Calculated properties

formula, symmetry, system, theory, remark, result
Ca5Al2Sb6, "Pbam, #55", "substitutional Ge impurity at the Sb site, site multiplicity 4, Wyckoff letter h, frac. coords 0.02 0.4 0.5", r2SCAN+rVV10 with HSE06 band edges, further charges may be stable, E(0/-1) - E_VBM 0.24 eV; E_CBM - E(0/-1) 0.39 eV
rutile SnO2, "P42/mnm, #136", complex formed by a substitutional In impurity at the Sn site and a substitutional N impurity at the O site, HSE, N_O(+4) may not be converged; the host may rearrange around N_O(+4), E_bind (energy released on pairing) for In(Sn)^-1 + N(O)^+4 → (In(Sn)-N(O))^+3 2.68 eV
K2Zr(BO3)2, "R-3m, #166", substitutional Al impurity at the Zr site, r2SCAN with HSE06 band edges, further charges may be stable, PL band width W(300 K) for electron capture by the 0 state 0.83 eV
SnxNb1−xSe2 (x = 0.762), "P-3m1, #164", disordered solid solution, r2SCAN+rVV10, -, mean abs. μ_spin in Nb spheres 0.14 μB
Au3F8(10-1) slab, "P21/c, #14", "F-terminated, with AuF2 beneath, from the bulk band edges", HSE, -, valence band maximum below the vacuum level 8.44 eV
MgBeS2(110) slab, "I-42d, #122", "S-terminated, with MgBe beneath, from the bulk band edges", r²SCAN, -, electron affinity 2.89 eV
Mg6Se5S, C2/m, "F on Se's site, site 4g at 0 0.33 0, in the growth that favours it most", r2SCAN with HSE06 band edges, -, "defect formation energy ΔHD,q (q = +1, EF = EV) -1.11 eV; defect formation energy ΔHD,q (q = 0, EF = EV) 1.65 eV; defect formation energy ΔHD,q (q = -1, EF = EV) 5.12 eV"
Sr2ZnPdO5, "Cmc21, #36", "substitutional N impurity at the O site, 4a site (0, 0.27, 0.03), in equilibrium with the host's decomposition products", r2SCAN with HSE06 band edges, -, energy of defect formation with the Fermi level at the gap centre 4.17 eV